DFT-PBE run on SnSiC2 (P3m1), Ge substituting for Si (site 1 of 3), 1 in 9 (remark: doubtful: it includes the strain energy of another functional's geometry) finished: substitution energy = 0.90 eV
optB88-vdW run on WMoTe2SSe (P1), Sn substituting for Mo (site 2 of 2), 1 in 4 (remark: doubtful: it includes the strain energy of another functional's geometry) finished: substitution energy = 3.63 eV
DFT (r2SCAN) run on CdZn5STe5 (P3m1), Cu substituting for Cd, 1 in 4 finished: substitution energy = 0.86 eV
PET-OMAD-S (machine-learned potential) run on trigonal ordered NbS1.5Se0.5 (P3m1), arsenic atom occupying a selenium lattice site, substituted fraction x = 1/4 (remark: doubtful: it includes the strain energy of another functional's geometry) finished: substitution energy = 1.44 eV